Calculated properties

GaAl4BAs6 in Cm by rev-vdW-DF2 (remark: doubtful: it includes the strain energy of another functional's geometry) => GaAl5As6–GaB5As6 mixing energy (Cm endmembers as reference) 70.90 meV/atom
HgZnSe2 in P3m1, (11-20) surface, 4.1 Å film by PBE (remark: doubtful: it includes the strain energy of another functional's geometry) => surface formation energy 0.2 J/m²
K3P in P63/mmc, (0001) surface, 20.3 Å film by revPBE+D3(BJ) => EA 1.6 eV
ordered Hf0.5Ti0.5N(10-10) surface in No. 164, 10.5 Å thick film by LDA => calculated band-gap energy 0.0 eV
ordered Zr0.5Ti0.5N in No. 187 by vdW-DF-cx (remark: doubtful) => mean Fermi speed 4.338 10⁵ m/s
WMoS2Te2 in Pm, sheet, 2 layers by PBE+D3(BJ) => cleavage energy Ecl 0.6 J/m²
orthorhombic CrB(001) surface, 7.2 Å thick film by PBEsol (remark: doubtful) => surface formation energy 4.4 J/m²
BaTaO3 in Pm-3m, Lu substituting for Ba, 1 in 8 by PBEsol (remark: doubtful) => density of states within about 0.4 eV of the Fermi energy 0.278 states/eV per atom
CsCl-type LiHg in Pm-3m, (110) surface, 4.6 Å film by PBEsol => vacuum work function 3.4 eV
antifluorite Li2Te by vdW-DF-cx => calculated band-gap energy 3.0 eV
Al2CaC2(110) surface in No. 10, 5.0 Å thick film by RPBE => VBM depth below vacuum 2.8 eV
Al3Ga2InP6 in No. 8 by PBE+D4 => me* 0.25 mₑ
GeSi2 in C2/m by PBEsol => d_min (non-H atoms only) 2.350 Å
ZnSiN2 in No. 166 by PBE => cell length a 2.844 Å, unit-cell parameter c 15.09 Å, ρ_calc 5.727 g/cm³, mean distance to the closest neighbouring atom 2.003 Å, closest atom–atom distance 1.928 Å
ordered Hf0.5Ti0.5O2(100) surface in No. 113, 4.7 Å thick film by PBE (remark: doubtful: it includes the strain energy of another functional's geometry) => surface formation energy 0.9 J/m²
ordered W0.5Mo0.5 in No. 67 by PET-OMat-S (machine-learned potential) => ΔEf 0.0 eV per atom